First-principles data

Ca3Ag2F8 (P2/m), (100) surface, 20.0 Å film by r2SCAN meta-GGA -> valence band maximum below the vacuum level 5.72 eV
(100) ZrMnGe surface (I4/mmm), t_film = 11.3 Å by r2SCAN meta-GGA -> density of electronic states g(E) within roughly 0.2 eV on either side of the Fermi level 0.667 states/eV per atom, spin polarization P close to the Fermi level -2.79 %, maximum spin magnetic moment on a single atom 4.292 μB
zircon-type LuVO4 (I41/amd), In substituting for V, 1 in 6 by r²SCAN+D3(BJ)-ATM -> M_tot per cell 2 μB, maximum spin magnetic moment on a single atom 0.383 μB
HfGe2SiO8 (C2/m), antimony dopant on a germanium site (SbGe), 1-in-4 replacement by r2SCAN meta-GGA -> calculated widest DOS gap near the Fermi level EF 2.051 eV, calculated E_LUMO − E_HOMO 0.000 eV
CaCo2SiP (I4mm) by PBEsol+DMFT -> max. long-lived d moment (PM state) 0.164 μB, maximum instantaneous local moment of a d shell 1.362 μB, quasiparticle mass enhancement 1.315
(11-20) YZrN2 surface (R-3m), t_film = 13.2 Å by DFT-LDA (remark: doubtful: it includes the strain energy of another functional's geometry) -> surface energy 2.89 J m-2
HfTaNbWC4 (Cm) by r²SCAN+SOC (remark: doubtful: it includes the strain energy of another functional's geometry) -> ΔHf -0.62 eV/atom
NbRhPt3 (Cmcm) by DFT (PBEsol) (remark: without LO-TO splitting) -> highest optical phonon frequency at Γ 223 cm⁻¹
Bi4MoWO12 (C2) by r2SCAN meta-GGA -> average nearest-neighbor distance around W (CN = 4) 1.836 Å, average nearest-neighbor distance around Mo (CN = 4) 1.818 Å
(110) ScSbSe surface (P4/nmm), t_film = 5.4 Å by DFT (PBEsol) (remark: doubtful) -> density of electronic states g(E) within roughly 0.2 eV on either side of the Fermi level 0.550 states/eV per atom
Y6AsS5 (C2/m) by HISS -> calculated energy band gap 0.00 eV
Sr2PdCuAs2 (P-6m2), neutral arsenic antisite on the copper site (AsCu), 24-atom supercell, referenced to the pure elements by r2SCAN meta-GGA -> E_form 0.35 eV
(100) Nb5W2 surface (I4/mmm), t_film = 6.4 Å by HSE06 hybrid DFT -> density of electronic states g(E) within roughly 0.2 eV on either side of the Fermi level 0.886 states/eV per atom
Y8AsP3Te4 (R-3m), scandium dopant on an yttrium site (ScY) (next to 1 As, 2 P and 3 Te), 1-in-16 replacement by r2SCAN meta-GGA -> density of electronic states g(E) within roughly 0.4 eV on either side of the Fermi level 0.355 states/eV per atom
Mn2Co4Ga2C (I4/mmm) by DFT (PBEsol) -> compression modulus 212 GPa
CoPt5 (Amm2), palladium dopant on a platinum site (PdPt) (site 3 of 5), 1-in-30 replacement by MACE-MPA-0 (machine-learned potential) -> substitution energy E_sub -0.01 eV
AlBiTaNbO8 (P2) by DFT (PBEsol) -> calculated energy band gap 2.45 eV
MgLa2Co2 (C2/m), (010) surface, 11.4 Å film by HSE06 hybrid DFT -> vacuum work function 3.17 eV
Ge3Si5 (P-4m2), P substituting for Si (next to 2 Ge and 2 Si), 1 in 20 by HSE06 hybrid DFT -> calculated widest DOS gap near the Fermi level EF 0.770 eV, calculated E_LUMO − E_HOMO 0.000 eV
pyrite-type platinum pernitride, Cl substituting for Pt, 1 out of 8 by WC (remark: doubtful: it includes the strain energy of another functional's geometry) -> substitution energy E_sub 5.42 eV
(100) La3Cu surface (Imm2), t_film = 7.2 Å by BEEF-vdW -> density of electronic states g(E) within roughly 0.2 eV on either side of the Fermi level 1.376 states/eV per atom
TiCrIr6 (P-6m2), nickel dopant on an iridium site (NiIr) (site 2 of 2), 1-in-18 replacement by r2SCAN meta-GGA -> density of electronic states g(E) within roughly 0.4 eV on either side of the Fermi level 0.597 states/eV per atom
LiAuHg4In2S8 (Pm) by r²SCAN0 -> calculated energy band gap 2.53 eV
TaMoS3Se (P-3m1), neutral molybdenum monovacancy (VMo), supercell size: 36 atoms by rVV10 -> density of electronic states g(E) within roughly 0.4 eV on either side of the Fermi level 0.403 states/eV per atom